Simulation summary

| crystal | case | theory | remark | result |
|---|---|---|---|---|
| pristine W(110) | reaction [C4H10O3P]H* + MoOCl4 → [C4H10O3P]MoOCl3* + HCl at a full inhibitor layer of butylphosphonic acid (bound by BuPO3H2 → PC4H10O3* + ½ H2; 5.4 per nm²), 1.48 nm² of surface per supercell | r2SCAN+rVV10 | not checked against measurements; from a constrained structure, not a true saddle; its electronic state is in doubt | ETS − E(separated reactants) 0.87 eV |
| β-phase Si₃N₄(0001) covered by 6.0 OH and 6.0 NH per nm² | reaction O-H* + HfCl4 → O-HfCl3* + HCl, 1.50 nm² of surface per supercell | r2SCAN+rVV10 | this method missed its lab check on barriers; a lower path may exist; the slab has a lower form | ETS − E(separated reactants) 0.10 eV |
| amorphous Al₂O₃ surface bearing 7.2 OH groups per nm² | reaction O-H* + MoF6 → O-MoF5* + HF at a full inhibitor layer of bis(dimethylamino)dimethylsilane (bound by SiMe2(NMe2)2 + H* → SiC4H12N* + C2H7N; 1.8 per nm²), less one molecule per cell,, 1.11 nm² of surface per supercell | rev-vdW-DF2//r2SCAN+rVV10 | not checked against measurements; one patch of a glass that a learned potential made; the slab has a lower form | ETS − E(separated reactants) -0.36 eV; surface reaction barrier starting from the adsorbed state 0.49 eV; inhibitor-induced shift in transition-state energy (inhibited minus uninhibited surface, each at its best site) 0.48 eV; reaction energy to the adsorbed products, relative to the separated reactants -1.46 eV; reaction energy from the separated reactants to the separated products -1.00 eV |
| amorphous TiO2 with 4.1 OH per nm² | reaction HfCp(NMe2)3 → Hf(C5H5)(NMe2)2* + NMe2* (HfCp(NMe2)3 = (cyclopentadienyl)tris(dimethylamido)hafnium), 1.46 nm² cell | HSE06-D3(BJ)//r2SCAN+rVV10 | r2SCAN+rVV10 missed its lab check on barriers; a higher saddle may lie on the way; one patch of a glass that a learned potential made | ETS − E(separated reactants) -1.89 eV |
| pristine Ru(0001) | reaction [CH3O3S]* + Ru(tmm)(CO)3 → [CH3O3S]Ru(tmm)(CO)2* + CO (Ru(tmm)(CO)3 = tricarbonyl(trimethylenemethane)ruthenium) at a full inhibitor layer of methanesulfonic acid (bound by MeSO3H → CH3SO3* + ½ H2; 5.7 per nm²), less one molecule per cell,, 1.57 nm² of surface per supercell | r2SCAN+rVV10 | not checked against measurements | ETS − E(separated reactants) 0.90 eV; surface reaction barrier starting from the adsorbed state 1.56 eV; reaction energy to the adsorbed products, relative to the separated reactants 0.34 eV; reaction energy from the separated reactants to the separated products 0.74 eV |
| amorphous Ta2O5 with 4.7 OH per nm² | reaction [C5H7O2]* + HfCl4 → Cl* + [C5H7O2]HfCl3* at a full inhibitor layer of acetylacetone (enol) (bound by Hacac + OH* → C5H7O2* + H2O; 3.1 per nm²), less one molecule per cell,, 1.27 nm² cell | optB88-vdW//r2SCAN+rVV10 | not checked against measurements; a higher saddle may lie on the way; from a constrained structure, not a true saddle; one patch of a glass that a learned potential made; the slab has a lower form | ETS − E(separated reactants) -0.88 eV; surface reaction barrier starting from the adsorbed state 1.63 eV |
| pristine Co(0001) | reaction [C5H14NSi]* + Hf(NMe2)4 → NMe2* + [C5H14NSi]Hf(NMe2)3* (Hf(NMe2)4 = tetrakis(dimethylamido)hafnium) at a full inhibitor layer of (dimethylamino)trimethylsilane (bound by SiMe3(NMe2) → SiC5H14N* + ½ H2; 2.0 per nm²), 1.47 nm² of surface per supercell | optB88-vdW//r2SCAN+rVV10 | not checked against measurements; a structure isn't fully relaxed; from a constrained structure, not a true saddle | ETS − E(separated reactants) 1.17 eV; surface reaction barrier starting from the adsorbed state 2.28 eV |
| clean C54-TiSi₂(001) surface | reaction Hf(NMe2)4 → Hf(NMe2)3* + NMe2* (Hf(NMe2)4 = tetrakis(dimethylamido)hafnium) at a full inhibitor layer of (dimethylamino)trimethylsilane (bound by SiMe3(NMe2) → SiC3H9* + C2H6N*; 1.3 per nm²), less one molecule per cell,, 1.57 nm² of surface per supercell | rev-vdW-DF2//r2SCAN+rVV10 | not checked against measurements; the slab has a lower form | ETS − E(separated reactants) -2.48 eV; surface reaction barrier starting from the adsorbed state 0.19 eV; inhibitor-induced shift in transition-state energy (inhibited minus uninhibited surface, each at its best site) 0.13 eV; reaction energy to the adsorbed products, relative to the separated reactants -2.79 eV |
| pristine Cu(111) | reaction [C5H7O2]* + HfCp(NMe2)3 → NMe2* + [C5H7O2]Hf(C5H5)(NMe2)2* (HfCp(NMe2)3 = (cyclopentadienyl)tris(dimethylamido)hafnium) at a full inhibitor layer of acetylacetone (enol) (bound by Hacac → C5H7O2* + ½ H2; 2.7 per nm²), less one molecule per cell,, 1.48 nm² of surface per supercell | rev-vdW-DF2//r2SCAN+rVV10 | not checked against measurements; an unconfirmed saddle | ETS − E(separated reactants) -0.04 eV; surface reaction barrier starting from the adsorbed state 0.89 eV |
| amorphous HfO₂ surface bearing 6.7 OH groups per nm² | reaction O-H* + Hf(NMe2)4 → O-Hf(NMe2)3* + HNMe2 (Hf(NMe2)4 = tetrakis(dimethylamido)hafnium) at a full inhibitor layer of 1,2,4-triazole (bound by triazole + OH* → C2H2N3* + H2O; 4.2 per nm²), 1.19 nm² of surface per supercell | optB88-vdW//r2SCAN+rVV10 | not checked against measurements; one patch of a glass that a learned potential made | ETS − E(separated reactants) -0.16 eV; surface reaction barrier starting from the adsorbed state 1.34 eV; inhibitor-induced shift in transition-state energy (inhibited minus uninhibited surface, each at its best site) 1.86 eV |
| amorphous phase of SiO₂ | reaction Si-O + H2S → Si-SH + H-O of one molecule with one Si-O bond, one representative site, d(Si–O) = 1.62 Å, ∠Si–O–Si = 128°, attacked Si bound to 4 O, leaving O to 2 Si | PBE0-D3(BJ) on r2SCAN+rVV10 geometries | barely checked against measurements; a learned potential made the glass; probably about 0.2 eV too low, to judge by coupled cluster on molecules | transition-state energy relative to the gas-phase molecule and pristine glass 1.94 eV; ΔE‡ relative to the molecule's lowest minimum beside the bond 1.45 eV |
| hydrogenated amorphous silicon carbonitride (SiCN:H) with 21% H (modelled as Si46N32C26H28) | reaction Si-H + HF → Si-F + H2 of one molecule with one Si-H bond, mean over 3 typical bonds | rev-vdW-DF2 on r2SCAN+rVV10 geometries | barely checked against measurements; the glass is a bond-switching model; this glass's gap and easiest reactions may be those of defects; probably about 0.2 eV too low, to judge by coupled cluster on molecules | transition-state energy relative to the gas-phase molecule and pristine glass 1.00 eV; ΔE‡ relative to the molecule's lowest minimum beside the bond 1.66 eV |
| silicon oxycarbide (amorphous, 9 at% C, 0 at% H, model formula Si₄₂C₁₀O₆₄) | reaction Si-O + H2O → Si-OH + H-O of one molecule with one Si-O bond, minimum over the sampled bonds of this type | r2SCAN+rVV10 | barely checked against measurements; the glass is a bond-switching model; probably about 0.2 eV too low, to judge by coupled cluster on molecules | transition-state energy relative to the gas-phase molecule and pristine glass -0.21 eV |
| otherwise H-terminated 4H-SiC(0001̄) | reaction SiH2(g) + CH3* → CH2(SiH3)* (insertion in a surface bond) at a surface C atom, H on an adjacent C, 0.98 nm² surface cell | rev-vdW-DF2//r2SCAN+rVV10 | not checked against measurements; a structure isn't fully relaxed | saddle-point energy relative to the separated reactants 0.26 eV |
| sp²-bonded a-BN | reaction B-N + H2 → B-H + H-N of one molecule with one B-N bond, one typical bond, r = 1.44 Å, θ(B–N–B) = 110°/119° to it, nearest neighbors of attacked B: 3 N, of leaving N: 3 B | rev-vdW-DF2 on r2SCAN+rVV10 geometries | barely checked against measurements; the glass is a bond-switching model; other bonds change too; probably about 0.2 eV too low, to judge by coupled cluster on molecules | transition-state energy relative to the gas-phase molecule and pristine glass 1.97 eV; ΔE‡ relative to the molecule's lowest minimum beside the bond 2.02 eV |
| bare TiN(100) | reaction [C4H9S]* + MoCp2H2 → H* + [C4H9S]MoH(C5H5)2 (MoCp2H2 = bis(cyclopentadienyl)dihydridomolybdenum) at a full inhibitor layer of butanethiol (bound by BuSH → C4H9S* + ½ H2; 5.6 per nm²), less one molecule per cell,, 1.78 nm² cell | optB88-vdW//r2SCAN+rVV10 | not checked against measurements; a higher saddle may lie on the way; from a constrained structure, not a true saddle; the reference layer relaxed to a lower form | ETS − E(separated reactants) 2.16 eV; surface reaction barrier starting from the adsorbed state 2.82 eV |